1. MgTaCoIr(100) slab [F4̄3m], terminated by half a layer of MgTa over CoIr: r2SCAN γ_surf 3.06 J/m^2
2. La2BiO2 [I4/mmm], (101) surface, ending in half a plane of Bi over O: r2SCAN γ_surf 0.67 J/m^2
3. Sc₃AsTe(001) slab [P2₁/m], terminated by Sc over Te: r2SCAN γ_surf 0.85 J/m^2
4. TiSiO4 [F-43m], (110) surface, ending in O over TiSiO2: r2SCAN γ_surf 1.30 J/m^2
5. PtSnTe(210) slab [P2₁3], terminated by Te over Pt: r2SCAN γ_surf 1.02 J/m^2
6. K₂SeBr₆ (potassium hexabromoselenate) [P4/mnc], (201) surface plane, terminated by half a layer of Br over half a layer of Br, half a layer of K₂Br₂, half a layer of Br, Se, half a layer of Br and K₂Br₂: r²SCAN+rVV10 γ_surf 0.18 J/m^2
7. SrIr [Cmcm], (001) surface, ending in SrIr over SrIr: r2SCAN γ_surf 1.35 J/m^2
8. Y₂CuZn₂(001) slab [C2/m], terminated by Zn over Cu: r2SCAN γ_surf 1.21 J/m^2
9. Fe₅SiB₂(001) slab [I4/mcm], terminated by half a layer of Si over 2 Fe: r2SCAN γ_surf 2.30 J/m^2
10. MgHf₂In₃(001) slab [Cmmm], terminated by half a layer of MgIn₂ over Hf₂In: r2SCAN γ_surf 1.36 J/m^2
11. KTlO(001) slab [C2/m], terminated by Tl over O: r2SCAN γ_surf 0.36 J/m^2
12. CeMnGe [P4/nmm], (001) surface, ending in Ce over Ge: r2SCAN γ_surf 0.82 J/m^2
13. Pt₂AuZn₄(010) slab [Cmmm], terminated by half a layer of AuZn₂ over Pt: r2SCAN γ_surf 1.15 J/m^2
14. SrIrP [P213], (110) surface, ending in half a plane of Sr over SrIrP: r2SCAN γ_surf 1.19 J/m^2
15. YAlSi₂(101̄2) slab [P3̄m1], terminated by Al over YSi₂: r2SCAN γ_surf 0.78 J/m^2
16. LaInTeO₆(101̄2) slab [P3̄1c], terminated by O over 2 O: r2SCAN γ_surf 1.03 J/m^2
17. BaMnFeF₇(011) slab [P2₁/c], terminated by F over F, half a layer of F and BaFeF: r²SCAN+U γ_surf 0.57 J/m^2
18. IrSiTe(010) slab [P2₁/c], terminated by Si over Te: r2SCAN γ_surf 1.44 J/m^2
19. Sr₂HfS₄(021) slab [Pbam], terminated by half a layer of S over half a layer of S and Sr: r²SCAN+rVV10 γ_surf 0.66 J/m^2
20. xifengite (Fe₅Si₃), (0001) surface plane, terminated by half a layer of Fe over Fe₃Si₃: r2SCAN γ_surf 1.84 J/m^2
21. cubic Laves phase YIr₂(111) slab, terminated by half a layer of Ir over Y: r2SCAN γ_surf 2.16 J/m^2
22. Mg2WO5 [Cmcm], (001) surface, ending in Mg over O: r2SCAN γ_surf 0.74 J/m^2
23. Ba₃Lu₂O₆(103) slab [I4/mmm], terminated by Ba over 2 O: r2SCAN γ_surf 0.94 J/m^2
24. alpha-cobalt dicyanamide(010) slab, terminated by N over 2 C: r2SCAN γ_surf 0.17 J/m^2
25. CoNi₅(100) slab [C2/m], terminated by 2 Ni over CoNi: r2SCAN γ_surf 2.53 J/m^2
26. TlSbTe₂ (thallium antimony telluride) [R3̄m], (101̄1) surface plane, terminated by half a layer of Sb over Te: r²SCAN+rVV10 γ_surf 0.36 J/m^2
27. Bi₂In₂Te₅(101̄1) slab [P3̄m1], terminated by half a layer of Te over Te and Te: r²SCAN+rVV10 γ_surf 0.48 J/m^2
28. defect chalcopyrite cadmium gallium selenide(100) slab [I4̄], terminated by Se over Se and CdGa₂: r²SCAN+rVV10 γ_surf 0.64 J/m^2
29. Ca₂Nb₂O₇ (calcium pyroniobate) [P2₁], (100) surface plane, terminated by half a layer of O over Nb: r2SCAN γ_surf 1.08 J/m^2
30. BaCuS₃(100) slab [P2₁], terminated by S over Ba: r²SCAN+rVV10 γ_surf 0.57 J/m^2
31. Dy₃Fe₂Si₃(010) slab [Cmcm], terminated by 2 Dy over 2 Si: r2SCAN γ_surf 1.06 J/m^2
32. Ba₄Hf₃O₁₀(001) slab [I4/mmm], terminated by O over Ba: r2SCAN γ_surf 0.57 J/m^2